Calculated properties

| crystal | symmetry | case | method | electronic density of states near the Fermi level (within about 0.4 eV) [states/eV per atom] |
|---|---|---|---|---|
| monoclinic V₆PdPtGe₄ | Pm | - | MS-PBEl | 0.672 |
| orthorhombic Sc₆YN₇ | Immm | N-site C (C_N) (site 2 of 4), 7.14% C | PBEsol | 0.146 |